Compound	Case	Functional	Remark	Result
dimer-reconstructed Si(100)-(2×1) surface with each dimer atom capped by one H	etch step (*O)(*Si)(*SiH)SiH + HCl(g) → (*O)(*Si)SiHCl + *SiH2 (HCl breaking the Si-Si dimer bond; O inserted in one of its back bonds), surface area of 1.18 nm² per cell	RPBE//r2SCAN+rVV10	not checked against measurements	adsorption energy of the reactant in the initial state, negative when bound 0.03 eV; energy of reaction, separated reactants to product -0.72 eV
SiO2(101) surface (α-cristobalite) bearing 4.9 OH/nm² as single silanols	reaction O-MoCl4* + GeH4 → O-MoHCl3* + GeH3Cl (ligand swap with a co-reactant; following O-H* + MoCl5 → O-MoCl4* + HCl; the grafted Mo is bonded to one O of the surface), A = 1.63 nm² per surface cell	HSE06-D3(BJ)//r2SCAN+rVV10 with a ωB97M-V cluster correction	not checked against measurements	ΔE_ads before reaction (negative if bound) -0.18 eV; reaction energy after desorption of the gaseous product, relative to the separated reactants 0.12 eV; reaction energy ΔE, separated reactants → adsorbed products (before desorption) -0.47 eV; desorption energy of the gas-phase product 0.59 eV